First-principles data

Within DFT-r2SCAN, Na$_2$Sc$_2$Sb$_2$O [I4/mmm, #139] is found to have a mean net atomic charge of Na from Bader analysis of 0.83 e, a mean net atomic charge of Sc from Bader analysis of 1.68 e, a mean net atomic charge of Sb from Bader analysis of -1.77 e and a mean net atomic charge of O from Bader analysis of -1.48 e.

Y4PdPt2 [R-3m] was studied in DFT-r2SCAN, where its mean net atomic charge of Y from Bader analysis equals 1.64 e, its mean net atomic charge of Pd from Bader analysis equals -1.48 e and its mean net atomic charge of Pt from Bader analysis equals -2.53 e.

Within DFT-r2SCAN, Zr$_5$Mo [P4/mmm, #123] is found to have a mean net atomic charge of Zr from Bader analysis of 0.27 e and a mean net atomic charge of Mo from Bader analysis of -1.37 e.

Within r2SCAN+rVV10, RbBaPaSe4 [I4mm] is found to have a mean net atomic charge of Rb from Bader analysis of 0.82 e, a mean net atomic charge of Ba from Bader analysis of 1.53 e, a mean net atomic charge of Pa from Bader analysis of 2.14 e and a mean net atomic charge of Se from Bader analysis of -1.12 e.

Pd$_2$PtAg$_6$ [C2/m, #12] was studied in DFT-r2SCAN, where its mean net atomic charge of Pd from Bader analysis equals -0.16 e, its mean net atomic charge of Pt from Bader analysis equals -0.47 e and its mean net atomic charge of Ag from Bader analysis equals 0.13 e.

Within r2SCAN+rVV10, Bi$_2$TeSe$_2$ [Immm, #71] is found to have a mean net atomic charge of Bi from Bader analysis of 1.07 e, a mean net atomic charge of Te from Bader analysis of -0.64 e and a mean net atomic charge of Se from Bader analysis of -0.75 e.

Within DFT-r2SCAN, AgGa$_2$O$_2$(PO$_4$) [C2/c, #15] is found to have a mean net atomic charge of Ag from Bader analysis of 0.73 e, a mean net atomic charge of Ga from Bader analysis of 2.03 e, a mean net atomic charge of P from Bader analysis of 3.89 e and a mean net atomic charge of O from Bader analysis of -1.45 e.

Within DFT-r2SCAN, La$_2$Pt$_6$Sn [C2/m, #12] is found to have a mean net atomic charge of La from Bader analysis of 1.66 e, a mean net atomic charge of Pt from Bader analysis of -0.68 e and a mean net atomic charge of Sn from Bader analysis of 0.77 e.

Within DFT-r2SCAN, La$_2$Au$_3$Zn$_6$ [P-62m, #189] is found to have a mean net atomic charge of La from Bader analysis of 1.64 e, a mean net atomic charge of Au from Bader analysis of -1.22 e and a mean net atomic charge of Zn from Bader analysis of 0.06 e.

Within DFT-r2SCAN, Mg8Sn2Si [C2/m] is found to have a mean net atomic charge of Mg from Bader analysis of 1.20 e, a mean net atomic charge of Sn from Bader analysis of -2.99 e and a mean net atomic charge of Si from Bader analysis of -3.34 e.

Within DFT-r2SCAN, Sr$_2$MnPt$_3$As$_4$ [P-4m2, #115] is found to have a mean net atomic charge of Sr from Bader analysis of 1.44 e, a mean net atomic charge of Mn from Bader analysis of 0.83 e, a mean net atomic charge of Pt from Bader analysis of -0.81 e and a mean net atomic charge of As from Bader analysis of -0.32 e.

Ca$_3$NiAl$_3$Ge$_2$ [P-62m, #189] was studied in DFT-r2SCAN, where its mean net atomic charge of Ca from Bader analysis equals 1.32 e, its mean net atomic charge of Ni from Bader analysis equals -1.78 e, its mean net atomic charge of Al from Bader analysis equals 0.62 e and its mean net atomic charge of Ge from Bader analysis equals -2.03 e.